Calculated properties

the gas-phase ion-pair formation e⁻ + GeH(OH)3 → Ge(OH)3⁺ + H⁻ + e⁻
functional: PBE0-D3(BJ)//ωB97X-D3(BJ)
remark: not checked against measurements
thermochemical threshold at 0 K: 10.49 eV

gas-phase dissociative electron attachment e⁻ + Ti(tBu)Cl3 → Ti(tBu)Cl2⁻ (rearranged) + Cl
functional: B2GP-PLYP-D3(BJ)//ωB97X-D3(BJ)
remark: not checked against measurements
thermochemical threshold at 0 K: 3.09 eV

electron attachment to an isolated IrH(PF3)4 molecule with dissociation into neutral IrH(PF3)3 and the PF3⁻ anion
functional: B2GP-PLYP-D3(BJ)//ωB97X-D3(BJ)
remark: not checked against measurements
thermochemical threshold at 0 K: 2.29 eV

gas-phase ion-pair formation e⁻ + GaBr3(SMe2) → GaBr3⁻ + Me2S⁺ + e⁻
functional: r2SCAN-D4//ωB97X-D3(BJ)
remark: not checked against measurements
thermochemical threshold at 0 K: 7.40 eV

dissociative electron ionisation of an isolated Ti(O)H molecule giving neutral TiO, H⁺ and 2 outgoing electrons
functional: B2GP-PLYP-D3(BJ)//ωB97X-D3(BJ)
remark: not checked against measurements
thermochemical threshold at 0 K: 16.00 eV

gas-phase ion-pair formation e⁻ + HiPr-fmd → CH3CHNCHNHCH(CH3)2⁺ + CH3⁻ + e⁻, parent molecule: N,N'-diisopropylformamidine
functional: ωB97M-V//ωB97X-D3(BJ)
remark: not checked against measurements
thermochemical threshold at 0 K: 8.68 eV

gas-phase dissociative ionization e⁻ + GaMe(OSiH3) → GaMe + SiH3O⁺ (rearranged) + 2 e⁻
functional: PBE0-D3(BJ)//ωB97X-D3(BJ)
remark: not checked against measurements
thermochemical threshold at 0 K: 9.38 eV

gas-phase ion-pair formation e⁻ + AlMe2(iBu) → AlMe2⁻ + iBu⁺ (rearranged) + e⁻
functional: ωB97M-V//ωB97X-D3(BJ)
remark: not checked against measurements
thermochemical threshold at 0 K: 8.89 eV

dissociative electron ionisation of an isolated GaCl3(C2H4) molecule giving neutral GaCl2(C2H4), Cl⁺ and 2 outgoing electrons
functional: ωB97M-V//ωB97X-D3(BJ)
remark: not checked against measurements
thermochemical threshold at 0 K: 17.14 eV

the gas-phase dissociative electron attachment e⁻ + LaMeCl2 → LaMeCl + Cl⁻
functional: PBE0-D3(BJ)//ωB97X-D3(BJ)
remark: not checked against measurements
thermochemical threshold at 0 K: 1.70 eV

gas-phase ion-pair formation e⁻ + ZnH(OEt) → ZnH⁻ + OEt⁺ (rearranged) + e⁻
functional: r2SCAN-D4//ωB97X-D3(BJ)
remark: not checked against measurements
thermochemical threshold at 0 K: 9.21 eV

the gas-phase dissociative electron attachment e⁻ + TiH3(SH) → TiH2(SH)⁻ + H
functional: ωB97M-V//ωB97X-D3(BJ)
remark: not checked against measurements
thermochemical threshold at 0 K: 0.72 eV

gas-phase dissociative ionization e⁻ + GeH3(SiMe3) → GeH3 + SiMe3⁺ + 2 e⁻
functional: r2SCAN-D4//ωB97X-D3(BJ)
remark: not checked against measurements
thermochemical threshold at 0 K: 9.35 eV

electron attachment to an isolated MoOCl(OH) molecule with dissociation into neutral MoOCl and the OH⁻ anion
functional: CCSD(T)//ωB97X-D3(BJ)
remark: not checked against measurements; some of this molecule's thresholds have a large triples correction
thermochemical threshold at 0 K: 2.77 eV

gas-phase dissociative electron attachment e⁻ + GeH3(NHMe) → GeH3 + NHMe⁻
functional: CCSD(T)//ωB97X-D3(BJ)
remark: not checked against measurements
thermochemical threshold at 0 K: 2.87 eV

the gas-phase dissociative ionization e⁻ + Ge(hmds) → Ge⁺ + hmds + 2 e⁻, hmds: bis(trimethylsilyl)amido
functional: PBE0-D3(BJ)//ωB97X-D3(BJ)
remark: not checked against measurements
thermochemical threshold at 0 K: 11.56 eV

gas-phase dissociative ionization e⁻ + GaCl(OEt) → Ga(OEt)⁺ + Cl + 2 e⁻
functional: PBE0-D3(BJ)//ωB97X-D3(BJ)
remark: not checked against measurements
thermochemical threshold at 0 K: 10.95 eV

gas-phase dissociative ionization e⁻ + SiMe2I → SiMeI⁺ + CH3 + 2 e⁻
functional: CCSD(T)//ωB97X-D3(BJ)
remark: not checked against measurements
thermochemical threshold at 0 K: 10.67 eV

gas-phase EI fragmentation pathway InH2(NiPr2) + e⁻ → [InH2]⁺ + NiPr2 + 2e⁻
functional: ωB97M-V//ωB97X-D3(BJ)
remark: not checked against measurements
thermochemical threshold at 0 K: 9.34 eV

dissociative electron ionisation of an isolated RuOI2 molecule giving neutral RuOI, I⁺ and 2 outgoing electrons
functional: r2SCAN-D4//ωB97X-D3(BJ)
remark: not checked against measurements; includes a large, rough spin-orbit shift; a ground state's spin is unsure
thermochemical threshold at 0 K: 12.93 eV

the gas-phase dissociative electron attachment e⁻ + ZnCl2(C2H4) → ZnCl2⁻ + C2H4
functional: ωB97M-V//ωB97X-D3(BJ)
remark: not checked against measurements
thermochemical threshold at 0 K: -0.77 eV

gas-phase electron-impact dissociative ionization TiI + e⁻ → I⁺ + Ti + 2e⁻
functional: PBE0-D3(BJ)//ωB97X-D3(BJ)
remark: not checked against measurements; includes a large, rough spin-orbit shift; a ground state's spin is unsure
thermochemical threshold at 0 K: 13.70 eV

reaction GeH2(OH)2(g) + e⁻ → GeH(OH)2⁺(g) + H⁻(g) + e⁻
functional: r2SCAN-D4//ωB97X-D3(BJ)
remark: not checked against measurements
thermochemical threshold at 0 K: 10.23 eV

gas-phase ion-pair formation e⁻ + BMe2(AsH3) → BMe2⁻ + AsH3⁺ + e⁻
functional: B2GP-PLYP-D3(BJ)//ωB97X-D3(BJ)
remark: not checked against measurements; the neutral has a lower form
thermochemical threshold at 0 K: 10.16 eV

the gas-phase dissociative ionization e⁻ + ZnCl2(NMe3) → ZnCl2 + NMe3⁺ + 2 e⁻
functional: ωB97M-V//ωB97X-D3(BJ)
remark: not checked against measurements
thermochemical threshold at 0 K: 8.79 eV

gas-phase dissociative electron attachment e⁻ + SnH3(NHMe) → SnH2(NHMe)⁻ + H
functional: PBE0-D3(BJ)//ωB97X-D3(BJ)
remark: not checked against measurements
thermochemical threshold at 0 K: 1.16 eV

gas-phase dissociative ionization e⁻ + NEtMe2 → CH3N(CH2)CH2CH3 + H⁺ + 2 e⁻, parent molecule: ethyldimethylamine
functional: ωB97M-V//ωB97X-D3(BJ)
thermochemical threshold at 0 K: 17.32 eV

dissociative electron ionisation of an isolated WFCl2 molecule giving neutral WFCl, Cl⁺ and 2 outgoing electrons
functional: r2SCAN-D4//ωB97X-D3(BJ)
remark: not checked against measurements; includes a large, rough spin-orbit shift; a ground state's spin is unsure
thermochemical threshold at 0 K: 17.73 eV

dissociative electron attachment to gas-phase GeHFCl yielding Cl⁻ and GeHF
functional: r2SCAN-D4//ωB97X-D3(BJ)
remark: not checked against measurements
thermochemical threshold at 0 K: -0.76 eV

gas-phase EI fragmentation of GaH3(OH2) giving [GaH3]⁺ (a loose complex of fragments) + H2O + 2e⁻
functional: B2GP-PLYP-D3(BJ)//ωB97X-D3(BJ)
remark: not checked against measurements
thermochemical threshold at 0 K: 10.59 eV

gas-phase dissociative electron attachment e⁻ + InMe2(StBu) → InMe2 + StBu⁻
functional: ωB97M-V//ωB97X-D3(BJ)
remark: not checked against measurements
thermochemical threshold at 0 K: 1.18 eV

electron attachment to an isolated WF(OH) molecule with dissociation into neutral WF and the OH⁻ anion
functional: ωB97M-V//ωB97X-D3(BJ)
remark: not checked against measurements; a ground state's spin is unsure
thermochemical threshold at 0 K: 3.89 eV